## CsK₃Cu₂P₂ in Pm
r2SCAN+rVV10 shifted to the HSE06 gap results
refractive index at long wavelengths: 2.46
electronic permittivity: 6.05
refractive index at 589 nm: 2.99
birefringence at long wavelengths: 0.370
birefringence at 589 nm: 1.072
onset of direct absorption at 1 per μm: 1.98 eV

## MnVAsO₆ in P-31c
r2SCAN+U shifted to the HSE06 gap results
refractive index at long wavelengths: 2.52
electronic permittivity: 6.35
refractive index at 589 nm: 3.09
birefringence at long wavelengths: 0.154
birefringence at 589 nm: 0.028
onset of direct absorption at 1 per μm: 1.61 eV